Calculations on Ta$_{6}$Ru$_{5}$Rh (space group C2/m) with DFT-r2SCAN yield a tantalum 5d occupation number per atom of 3.8, an occupied Ta 5d band center relative to the Fermi level of -2.94 eV, a ruthenium 4d occupation number per atom of 7.3, an occupied Ru 4d band center relative to the Fermi level of -2.96 eV, a rhodium 4d occupation number per atom of 8.2 and an occupied Rh 4d band center relative to the Fermi level of -3.34 eV.

Calculations on LiAgBi$_{2}$S$_{4}$ (space group P2/m) with DFT-r2SCAN yield a [10−1] hole mass of 0.16 m0, a hole mass 3° off [101] of 0.76 m0 and a hole effective mass along [010] of 1.3 m0.

Calculations on CaGa$_{8}$ (space group I4/mmm) with DFT-r2SCAN yield an ε′(633 nm) of -44 and an imaginary part of the relative permittivity at 633 nm of 40.

With DFT-r2SCAN, we obtain for Ni2CuZn4 (space group I4/mmm) a plasma frequency of 5.57 eV, a root mean square (RMS) electron velocity on the Fermi surface of 6.78 ×10⁵ m/s, a ρλ of 11.4 ×10⁻¹⁶ Ω m², a lowest free-carrier plasma energy of 4.26 eV, a largest principal plasma frequency of 6.12 eV and a ρ$_{0λ}$ along the best axis of 9.78 ×10⁻¹⁶ Ω m².